* the reaction OH* → H* + O* on Mo(111): harmonic transition-state theory on optB88-vdW//rev-vdW-DF2 (remark: the same calculation in rev-vdW-DF2 missed its lab check on barriers) log10 k_f(200 °C) in s⁻¹ 5.0, log10 k_f(300 °C) in s⁻¹ 6.4, log10 k_f(400 °C) in s⁻¹ 7.4, base-10 logarithm of the per-site reverse rate constant in s⁻¹ at 300 °C and unit coverages 0.4
* the reaction tmm* + O* → CH2C(CH)CH2* + OH* on Ru(10-15), tmm: trimethylenemethane: harmonic transition-state theory on rev-vdW-DF2 (remark: this method missed its lab check on barriers) log10 of the forward rate constant in s⁻¹ at 200 °C, per site at unit coverages -2.4, log10 of the forward rate constant in s⁻¹ at 300 °C, per site at unit coverages 0.3, log10 of the forward rate constant in s⁻¹ at 400 °C, per site at unit coverages 2.3, base-10 logarithm of the per-site reverse rate constant in s⁻¹ at 300 °C and unit coverages -0.1